dysprosium trichloride [No. 12], temperature: 300 by Boltzmann equation in r2SCAN+rVV10 → mean lattice thermal conductivity at 300 K by the Boltzmann equation in r2SCAN 0.94 W/(m K), lattice thermal conductivity in r2SCAN with dispersion forces at 300 K in the worst direction 0.456 W/(m K), ratio of the best direction's lattice thermal conductivity to the worst's at 300 K by the Boltzmann equation in r2SCAN 2.65, mean width of the phonons, as a share of their frequency, in r2SCAN with dispersion forces at 300 K 4.5 %, share of the lattice thermal conductivity that is tunnelling between modes at 300 K by the Boltzmann equation in r2SCAN 13.05 %
TlFe$_2$Cl$_6$ [No. 162] by DFT-HSE06 → calculated least direct gap 1.43 eV
LaNi4In6 [I-42m] by DFT-r2SCAN → volume 20 Å³ per atom
rhombohedral GST427 by DFT-HSE06 → calculated least direct gap 0.59 eV